Computed values

the gas-phase dissociative electron attachment e⁻ + Si2H5(NiPr2) → SiH3SiH2N(CH(CH3)2)CHCH3 + CH3⁻ (parent molecule: (diisopropylamino)disilane) was studied in r²SCAN-D4//ωB97X-D3(BJ) (remark: not checked against measurements), where its thermochemical threshold energy at 0 K equals 3.14 eV. the gas-phase ion-pair formation e⁻ + MgI2 → MgI⁺ + I⁻ + e⁻ was studied in B2GP-PLYP-D3(BJ)//ωB97X-D3(BJ) (remark: not checked against measurements), where its thermochemical threshold energy at 0 K equals 7.85 eV. Within CCSD(T)//ωB97X-D3(BJ), the gas-phase dissociative electron attachment e⁻ + Zr(OMe) → Zr + OCH3⁻ (remark: not checked against measurements; an atom's spin-orbit lowering may be too small) is found to have a thermochemical threshold energy at 0 K of 3.40 eV. Within B2GP-PLYP-D3(BJ)//ωB97X-D3(BJ), the gas-phase dissociative ionization e⁻ + Mo(O)EtCl → MoEtCl + O⁺ + 2 e⁻ (remark: not checked against measurements; a ground state's spin is unsure) is found to have a thermochemical threshold energy at 0 K of 20.25 eV. the gas-phase dissociative ionization e⁻ + Mo(MeCp) → Mo⁺ + MeCp + 2 e⁻ was studied in r²SCAN-D4//ωB97X-D3(BJ) (remark: not checked against measurements), where its thermochemical threshold energy at 0 K equals 9.45 eV. the gas-phase dissociative ionization e⁻ + ZrCl2(NH2)2 → ZrCl2(NH2) + NH2⁺ + 2 e⁻ was studied in ωB97M-V//ωB97X-D3(BJ) (remark: not checked against measurements), where its thermochemical threshold energy at 0 K equals 15.33 eV. Within r²SCAN-D4//ωB97X-D3(BJ), the gas-phase dissociative ionization e⁻ + ZrCl3(StBu) → ZrCl3 + StBu⁺ (rearranged) + 2 e⁻ (remark: not checked against measurements) is found to have a thermochemical threshold energy at 0 K of 9.86 eV. Within ωB97M-V//ωB97X-D3(BJ), the gas-phase dissociative ionization e⁻ + AgCl(CNMe) → Ag(CNMe)⁺ + Cl + 2 e⁻ (CNMe: methyl isocyanide) (remark: not checked against measurements) is found to have a thermochemical threshold energy at 0 K of 9.86 eV. dissociative electron ionisation of an isolated V(O)H3 molecule giving neutral VH3, O⁺ and 2 outgoing electrons was studied in CCSD(T)//ωB97X-D3(BJ) (remark: not checked against measurements; some of this molecule's thresholds have a large triples correction), where its thermochemical threshold energy at 0 K equals 20.14 eV. Within PBE0-D3(BJ)//ωB97X-D3(BJ), the gas-phase dissociative electron attachment e⁻ + TiCp(NMe2) → Ti(NMe2)⁻ + Cp (remark: not checked against measurements) is found to have a thermochemical threshold energy at 0 K of 3.69 eV. Within B2GP-PLYP-D3(BJ)//ωB97X-D3(BJ), the reaction SiH2(NCO)(g) + e⁻ → SiH2⁺(g) + NCO(g) + 2e⁻ (remark: not checked against measurements) is found to have a thermochemical threshold energy at 0 K of 13.08 eV. the gas-phase dissociative electron attachment e⁻ + ZrCl3(OPh) → ZrCl3⁻ + OPh was studied in B2GP-PLYP-D3(BJ)//ωB97X-D3(BJ) (remark: not checked against measurements; a ground state's spin is unsure; spin-contaminated), where its thermochemical threshold energy at 0 K equals 3.23 eV.